{"formula": "TiIr3 on a 6H-SiC(0001) substrate", "xc": "r2SCAN with HSE06 band edges", "remark": "this method failed its lab check", "n-type barrier height [eV]": 1.56, "p-type barrier height [eV]": 1.35}
{"formula": "V3Ir on a F-terminated diamond(100) substrate", "xc": "r2SCAN with HSE06 band edges", "remark": "this method failed its lab check", "n-type barrier height [eV]": 0.83, "p-type barrier height [eV]": 4.47}
{"formula": "Hf2Au on a diamond(100) substrate", "xc": "r2SCAN with HSE06 band edges", "remark": "this method failed its lab check", "n-type barrier height [eV]": 4.20, "p-type barrier height [eV]": 1.10}
{"formula": "rhombohedral Bi(0001)/orthorhombic perovskite BaTiO3(010)", "xc": "r2SCAN+rVV10 with HSE06 band edges", "remark": "this method failed a lab check: a barrier's change between two metals on one substrate", "n-type barrier height [eV]": 0.57, "p-type barrier height [eV]": 2.95}
{"formula": "MoIr3 on a Si(110) substrate", "xc": "r2SCAN with HSE06 band edges", "remark": "this method failed its lab check", "n-type barrier height [eV]": 0.55, "p-type barrier height [eV]": 0.57}
{"formula": "Te in place of Si at the interface of C54-TiSi2(311) on Si(111)", "case": "1.3×10¹⁴ per cm²", "xc": "hybrid DFT (HSE06)", "remark": "an idealized interface; the same calculation in r2SCAN failed its lab check", "electron Schottky barrier height [eV]": 0.24, "hole barrier height [eV]": 0.91}
{"formula": "Nb5Si3 on Si(001), with segregated F", "xc": "r2SCAN with HSE06 band edges", "remark": "this method failed its lab check", "n-type barrier height [eV]": 0.40, "p-type barrier height [eV]": 0.72}
{"formula": "monoclinic Pd5B2(100)/tetragonal CuAlSe2(103)", "xc": "r2SCAN+rVV10 with HSE06 band edges", "remark": "this method failed a lab check: a barrier's change between two metals on one substrate", "n-type barrier height [eV]": 1.41, "p-type barrier height [eV]": 0.90}
{"formula": "tetragonal Mo2B(001)/monoclinic InGa3N4(010) [wurtzite (11-20)]", "xc": "r2SCAN+rVV10 with HSE06 band edges", "remark": "this method failed a lab check: a barrier's change between two metals on one substrate", "n-type barrier height [eV]": -0.03, "p-type barrier height [eV]": 2.21}
{"formula": "Mo(110) on NaF(001) (rock salt structure)", "xc": "r2SCAN+rVV10 with HSE06 band edges", "n-type barrier height [eV]": 3.30}
{"formula": "tetragonal Nb3Si2(100)/tetragonal Si3Ge(110) [diamond structure (100)]", "xc": "r2SCAN+rVV10 with HSE06 band edges", "remark": "this method failed a lab check: a barrier's change between two metals on one substrate", "n-type barrier height [eV]": 0.39, "p-type barrier height [eV]": 0.44}
{"formula": "TiSi/Si interface with TiSi(111) ∥ Si(001)", "xc": "DFT (r2SCAN)", "remark": "an idealized interface; this method failed its lab check", "electron Schottky barrier height [eV]": 0.38, "hole barrier height [eV]": 0.40}